Simulation summary

At1 Cd4 Cl7 (#1) was studied in optPBE-vdW (remark: doubtful: it includes the strain energy of another functional's geometry), where its enthalpy of mixing ΔH_mix from the I-42d end members CdAt2 and CdCl2 equals 10.33 meV/atom.
At1 Cd1 Cl1 (#5) was studied in DFT-PBEsol, where its enthalpy of mixing ΔH_mix from the I-42d end members CdAt2 and CdCl2 equals 5.995 meV/atom.